HISS run on ScSb5Se6Te3 (Cm) finished: effective mass of electrons = 0.33 mₑ
PBEsol run on monoclinic Al3Ga3S6TeSe2 (Cm) finished: effective mass of electrons = 0.21 mₑ
r2SCAN run on RbNaCdO2 (C2/c) finished: effective mass of electrons = 0.34 mₑ
PBEsol+D3(BJ) run on rhombohedral Bi2S2Se (R-3m) finished: effective mass of electrons = 0.20 mₑ
rVV10 run on tetragonal HgI2 (I4_1/amd) finished: effective mass of electrons = 0.15 mₑ; vs expt.: HgI2 (phase not stated): electron mass = 0.36 m_e (in the basal plane, polaron mass, at 5 K or lower, cyclotron resonance)
rVV10 run on As4SeS3Br4 (Cm) finished: effective mass of electrons = 0.26 mₑ
r2SCAN+D3(BJ) run on monoclinic ordered Ge1.5Si1.5N4 (Cc) finished: effective mass of electrons = 0.37 mₑ
r2SCAN+D3(BJ) run on trigonal SnP2O6F2 (P-3) finished: effective mass of electrons = 0.74 mₑ
rVV10 run on rhombohedral H3OBr (R3m), 2D form, 2 layers finished: effective mass of electrons = 0.46 mₑ
r2SCAN+D3(BJ) run on monoclinic SnSSe (C2/m), 2D form, 2 layers (remark: doubtful) finished: effective mass of electrons = 0.35 mₑ
MS0 run on monoclinic MgCuInTe3 (Cm) finished: effective mass of electrons = 0.11 mₑ
r2SCAN run on Mg2Cd4SeS4Te (Cm) finished: effective mass of electrons = 0.17 mₑ